Calculations on a freestanding (011)-oriented HfO$_2$ thin film 8 cation layers thick, cut from the ferroelectric orthorhombic Pca2_1 phase (spontaneous polarization along c, positive termination takes up 1 NH$_2$⁻ and negative termination 1 H⁺, both per 37 Å²) with LDA on r2SCAN+rVV10 geometries (remark: not checked against measurements; sensitive to the arrangement of H) yield a vacuum level at the polarization's positive face minus that at its negative face of 0.75 eV.